Calculated properties

formula  space group  case  theory  remark  result
MnCoGa(110)  I4mm  6.3-Å-thick slab  HSE  -  net spin moment 1.8 μB/atom
TiTe5  Cmcm  sheet, 1 layer  LDA  doubtful  workfunction 4.7 eV
MgB  R-3m  -  GGA-PBEsol  -  electronic density of states near the Fermi level (within about 0.4 eV) 0.225 states/eV per atom
MgAl2O4 (magnesium aluminate)  Cmcm  Ni replacing Mg, substituted fraction x = 1/6  PBEsol+DMFT  -  largest screened d-shell local moment in the paramagnetic phase 1.879 Bohr magnetons; largest unscreened (instantaneous) d-shell local moment 1.910 Bohr magnetons